Computed values

When a neutral Al vacancy defect (VAl) (site 2 of 5) in Al5Ga2InAs8 (Cm) (periodic cell with 32 atoms) is calculated with DFT (PBEsol), the computed HOMO-LUMO energy gap ΔEHL is 0.000 eV.
When a Sb-for-Te substitution (SbTe) (site 3 of 3) in Ga4In4Se5Te3 (Pm) (substituted fraction x = 1/6) is calculated with HSE06+D3(BJ), the computed HOMO-LUMO energy gap ΔEHL is 0.000 eV.
We ran HSE06 hybrid DFT on MgIn8Se7 (Cm) (middle impurity pair) and found that its computed HOMO-LUMO energy gap ΔEHL is 0.000 eV.
When neutral As on the Sb site (AsSb) (site 4 of 4) in In8PAs3Sb4 (Pm) (periodic cell with 32 atoms) is calculated with HSE06 hybrid DFT, the computed HOMO-LUMO energy gap ΔEHL is 0.000 eV.